{"compound": "4H-carborundum", "system": "Sc_Si-v_C associate, 4H polytype, charge +1, on the C site with 4 Si at 1.88 to 1.90 Å and the Si site with 4 C at 1.88 to 1.89 Å, atom: Sc with 4 C at 2.12 to 2.90 Å, part of the defect", "method": "HSE06 ΔSCF on r2SCAN geometries", "remark": "such values missed their lab check, which had only other elements", "core-level Sc 2p binding-energy shift (relative to Sc on Si's site at charge -1) [eV]": 1.63}